We ran DFT-r2SCAN on the scandium bismuth arsenide Sc2BiAs [R-3m] and found that its r2SCAN square-wire resistivity ρ (w = 8 nm, T = 300 K) is 66.3 μΩ·cm. We ran DFT-r2SCAN on the strontium lanthanum platinum silicide SrLaPt2Si2 [P-6m2] and found that its magnetic moment is 0.00 μB/atom. We ran DFT-r2SCAN on LiPdSn2 intermetallic [Fm-3m] and found that its magnetic moment is 0.00 μB/atom. We ran r2SCAN, harmonic on the cesium lanthanum oxide CsLaO2 [P6_3/mmc] and found that its lowest zone-center optical phonon frequency from r2SCAN (imaginary modes shown as negative) is 33 1/cm, its highest q = 0 phonon frequency from the analytic part of the r2SCAN dynamical matrix is 431 1/cm, its r2SCAN frequency of the softest cell-doubling mode (imaginary shown as negative) is 19 1/cm, its r²SCAN minimum phonon frequency (negative if imaginary, otherwise set to 0) is 0 1/cm, its maximum phonon frequency (r2SCAN) is 459 1/cm and its phonon DOS centroid (r2SCAN) is 192 1/cm.